Computed values

SevenNet-0 (machine-learned potential) run on InMg9Sn2 (P4/mmm) finished: Voigt–Reuss–Hill shear modulus = 6.96 GPa, Young's modulus (Voigt–Reuss–Hill average) = 19.69 GPa, elastic stiffness coefficient c11 = 52.71 GPa, elastic stiffness coefficient c12 = 31.82 GPa, elastic stiffness coefficient c13 = 31.83 GPa, elastic stiffness coefficient c33 = 52.85 GPa
AM05 run on F2Rb (I4/mmm), uniaxial strain ∥ [100]: +2% finished: calculated energy gap = 0.00 eV
hybrid DFT (HSE06) run on Cd4PbS3Te2 (R3m), on the lattice of Cd4HgS3Te2 finished: calculated energy gap = 1.16 eV
PET-OMat-S (machine-learned potential) run on Ta3Nb2 (I4/mmm) finished: minimum optical phonon frequency ω_min at the Γ point (imaginary modes negative) = 54.93 1/cm
PET-MAD-S 1.6 (machine-learned potential) run on Pb2SnS2Te (P3m1) finished: bulk modulus B = 49 GPa
hybrid DFT (HSE06) run on Cl6CsInPb (P312), uniaxial [11-20] strain of -2.4%, laterally clamped finished: calculated energy gap = 4.56 eV
vdW-DF2 run on Al2NP (Pmn21), +1.5% biaxial strain in the (001) plane finished: calculated energy gap = 0.59 eV
hybrid DFT (HSE06) run on Hf2RhZn (P4/mmm) finished: DOS within ~0.2 eV of E_F = 0.438 states/eV per atom, average Fermi velocity = 5.234 10⁵ m/s
DFT (r2SCAN) run on In5Ga2P5As2 (R3m), at 2 GPa (remark: without LO-TO splitting) finished: maximum zone-center phonon frequency (no LO-TO splitting) = 378 1/cm
HISS run on HfPd2Zr3 (P4mm) finished: DOS within ~0.2 eV of E_F = 0.519 states/eV per atom
hybrid DFT (HSE06) run on AlGe2LaPt (I4mm) finished: bulk modulus B = 106 GPa
DFT (r2SCAN) run on Sc2Ni2Si (Immm), -2.25% biaxial strain in the (001) plane, other dimensions held (remark: without LO-TO splitting) finished: maximum zone-center phonon frequency (no LO-TO splitting) = 431 1/cm
DFT (r2SCAN) run on Ta2MoN3 (R32), +2% uniaxial strain along [0001] (remark: without LO-TO splitting) finished: maximum zone-center phonon frequency (no LO-TO splitting) = 572 1/cm
PET-OMAD-S (machine-learned potential) run on CsCl-type RuTi, applied [001]–[110] shear of +6.75% finished: minimum optical phonon frequency ω_min at the Γ point (imaginary modes negative) = 202.5 1/cm
DFT (PBEsol) run on Fe5Sn (Cmmm) finished: calculated energy gap = 0.00 eV
HSE06+D3(BJ) run on HfSeTe (P3m1), uniaxial strain ∥ [11-20]: +3.6% finished: calculated energy gap = 0.00 eV